1. low-density amorphous InGaZnO4 (5.53 g/cm³), O atom (neighbours Ga at 2.12 Å (which has 5 O), In at 2.12 Å (6 O), In at 2.17 Å (5 O), In at 2.18 Å (4 O); 3.75 Å from the defect) at an O vacancy holding one H (charge 0; as H on metal; the missing O was bonded to 4 In; nearest metals In at 2.1 Å, In at 2.2 Å, In at 2.6 Å, In at 2.7 Å and Ga at 3.6 Å): LAK on r2SCAN geometries (remark: not checked against measurements; a learned potential made the glass; this form is never the stable one in HSE06) contact hyperfine parameter for O-17 -37.7 MHz, smallest-magnitude ¹⁷O A-tensor principal component -27.4 MHz, principal ¹⁷O hyperfine coupling constant of intermediate magnitude -27.6 MHz, principal value of A(¹⁷O) with the largest magnitude -58.1 MHz